{"compound": "Li2LaYS4", "space_group": "I-4m2", "method": "r2SCAN", "threshold energy for strong absorption (10 per micrometer) [eV]": 3.298, "reflectance R at λ = 589 nm [%]": 19.06, "RI at 589 nm": 2.550, "imaginary refractive index (589 nm)": 0.000, "RI at 193 nm": 2.266, "imaginary refractive index (193 nm)": 1.315}
{"compound": "La4FeCuCo2Ge8", "space_group": "Cm", "method": "r2SCAN", "cell volume per atom [A^3/atom]": 19.5}